CrB-type SrGe (Cmcm) / r2SCAN / unscreened plasma frequency 2.6 eV / rms electron speed at EF 0.54 ×10⁶ m/s / density of states at the Fermi level for both spins 0.25 per eV per atom / dimensionless electron–phonon coupling (EPC) strength λ 0.21 / transport e-ph coupling strength (λtr) 0.21 / energy below which phonons contribute 50% of the transport coupling constant λtr 15 meV
NiTa4P (P4/mcc) / r2SCAN / ωp (E ∥ a) 2.6 eV / plasma energy along the c axis 4.1 eV